r²SCAN run on In1 Mg1 Zr4 (#65) finished: σ_abs/V for a small spherical nanoparticle in water at λ = 400–700 nm = 15 μm²/μm³, σ_abs/V for a small spherical nanoparticle in water at λ = 700–1350 nm = 4.7 μm²/μm³
r2SCAN shifted to the HSE06 gap run on Ag8SiS6 (Pna21) finished: calculated offset of the absorption onset above the band gap = 0.16 eV, direct absorption edge (α = 10 μm⁻¹) = 2.87 eV, absorption coefficient at 589 nm from direct transitions = 3.9 per μm, theoretical maximum power conversion efficiency of a 0.5 μm thick solar cell from direct absorption = 24.2 %
r²SCAN run on Pd5 Sc6 Sn1 (#65) finished: hyperbolic bandwidth = 0.00 eV, absorptive part ε2 of the interband dielectric function averaged from 800 to 2500 nm = 26
r²SCAN run on In2 Pt2 Sc1 (#59) finished: N_3d(EF) of Sc in states/(eV·Sc atom) = 0.60, N_5d(EF) of Pt in states/(eV·Pt atom) = 0.24, N_5s(EF) of In in states/(eV·In atom) = 0.052, N_5p(EF) of In in states/(eV·In atom) = 0.44